With r2SCAN on r2SCAN+rVV10 geometries, we obtain for a surface Hf atom (bonded to 6 O, and to N of the adsorbate; 1.8 Å below the adsorbate-free surface's top heavy atom) beside the adsorbed product of the step O-H* + Ta(NMe2)5 → O-Ta(NMe2)4* + HNMe2 on hydroxylated m-HfO$_2$(-111) surface with terminal OH, bridging OH and H$_2$O coverages of 2.3, 2.3 and 2.3 nm⁻² (surface concentration Γ = 0.76 nm⁻²) (remark: the product may have lower forms) a ground-state q$_{Bader}$(Hf) of 2.64 e and a Hf Bader charge (core-hole state, incl. hole charge) of 2.75 e.